Computed values

formula & system & functional & remark & result \\
\hline
CCHCHCHCC* dissociation to CCCHCHCC* + H* at the (100) surface of rhodium & - & optB88-vdW//rev-vdW-DF2 & not checked against measurements & reaction energy (each species adsorbed separately) -0.03 eV \\
H-covered Si(110) with one adatom bound to each topmost Si & etch step (*Si)SiF3 → *SiF + SiF2(g) (SiF2 leaving; once the site has reacted with 2 HF), supercell cross-section 1.25 nm² & rev-vdW-DF2//r²SCAN+rVV10 & r2SCAN+rVV10 missed its lab check on desorption; may include the relief of strain in an etched pit & reaction energy (to the separated products) 0.68 eV; desorption energy of the gaseous product 0.28 eV \\
elementary step Si3H8* → SiH3SiH2* + SiH3* on the Si-terminated tetragonal MoSi2(112) slab bearing 14.5 F per nm² & cell cross-section 1.24 nm^2 & rev-vdW-DF2 & not checked against measurements; the surface itself rearranges; the layer rearranges into a lower form than its reference; the layer rearranges into a higher form than its reference, and a lower one may exist; an adsorbed state may be short-lived; the layer has a lower arrangement that the search missed; may include a further rebuilding of the surface & reaction energy (each species adsorbed separately) 0.70 eV \\
a-SnO2 & reaction Sn-O + H2 → Sn-H + H-O of one molecule with one Sn-O bond, at one typical bond & PBE0-D3(BJ) on r²SCAN+rVV10 geometries & the same calculation in r2SCAN+rVV10 missed its lab check on reaction energies; a learned potential made the glass; the search is unsure in glasses with a metal; reducing the cations instead may be far more favourable; many such bonds gave no path; the attacked bond doesn't fully break & reaction energy (from the free gas and the empty glass, negative if favourable) 1.05 eV \\
clean AlN(0001)-2×2 with Al adatoms & reaction Si2H6(g) → SiH3* + SiH3* (dissociative adsorption; SiH3 goes to the Al adatom and SiH3 to the Al rest atom) at an adatom and the nearest rest atom (bare Al and bare Al), 1.00 nm² cell & r²SCAN+rVV10 & not checked against measurements; one fragment hasn't reached its own site; other bonds change too; the product isn't quite the equation's & reaction energy (from the separated reactants to the product) -1.86 eV \\
a-Si3N4 surface model with 4.3 NH2 sites and 4.3 NH sites per nm² & etch step (*N)2(*NH)Si(NH2) + HCl(g) → (*N)2(*NH)SiCl + NH3(g) (HCl replacing NH2), Si center with Si-N distances of 1.71, 1.71, 1.81 and 1.85 Å before reaction, 1.71 Å bond cleaved, 1.16 nm² simulation cell & RPBE//r²SCAN+rVV10 & not checked against measurements; its edge-sharing tetrahedra may be unusually reactive; one patch of a glass that a learned potential made; one site of one small amorphous model; the surface is metastable, as it has a lower form & reaction energy (from the separated reactants to the separated products) -0.34 eV; reaction energy (from the separated reactants to the adsorbed products, before desorption) -0.42 eV; desorption energy of the gaseous product 0.08 eV \\
reaction Ti(N(CH3)2)3(Cp)* → Ti(N(CH3)2)3* + (Cp)* on Si-terminated C49-TiSi2(021) (axes a < c < b) & - & rev-vdW-DF2 & this method puts whole depositions too far uphill & reaction energy (each species adsorbed separately) -0.65 eV \\
dissociation of adsorbed CH2OH into adsorbed CHOH and adsorbed H on the Si-terminated (021) surface of ZrSi2 (c < a < b setting) & - & RPBE//rev-vdW-DF2 & not checked against measurements & reaction energy (each species adsorbed separately) 0.53 eV \\
amorphous HfSiO4 & reaction Hf-O + CH3OH → Hf-OCH3 + H-O of one molecule with one Hf-O bond, at one 2.19 Å bond picked as typical, with the attacked Hf bonded to 7 O, and the leaving O to 1 Si and 2 Hf at angles of 87° and 136° to the bond & r²SCAN on r²SCAN+rVV10 geometries & the same calculation in r2SCAN+rVV10 missed its lab check on reaction energies; a learned potential made the glass; other bonds change too; the search is unsure in glasses with a metal; the attacked bond doesn't fully break & reaction energy (from the free gas and the empty glass, negative if favourable) 0.66 eV \\
reaction Al(dmap)(CH3)* → Al(dmap)* + CH3* on Al/Ni-terminated NiAl(110) precovered with 3.2 Al(CH3) per nm² & 0.94 nm² cell, dmap: 1-dimethylamino-2-propoxide & rev-vdW-DF2 & this method puts whole depositions too far uphill & reaction energy (each species adsorbed separately) 0.61 eV \\
Cl-covered Si0.5Ge0.5(100) surface (2×1, 1 Cl on each dimer atom) & etch step (*Si)GeCl3 + *Si-Cl → *Si-*Si + GeCl4(g), where the two that stay were already bonded before the step (GeCl4 leaving, with a neighbour's Cl; once the site has reacted with 2 HCl), reacting Ge initially has nearest neighbors Cl at 2.15, 2.15 and 2.15 Å and Si at 2.43 Å and loses its bond to the one at 2.43 Å, 1.22 nm² cell & HSE06-D3(BJ)//r²SCAN+rVV10 & r2SCAN+rVV10 missed its lab check on desorption; includes the strain of a crowded layer; may include the relief of strain in an etched pit; one random arrangement of the alloy & reaction energy (to the separated products) 2.14 eV \\
SiClCH2CHCH2* dissociation into CH2CHCH2* and SiCl* on the Co/Si-terminated CoSi2(110) surface & - & RPBE//rev-vdW-DF2 & not checked against measurements; the surface itself rearranges & reaction energy (each species adsorbed separately) -0.09 eV \\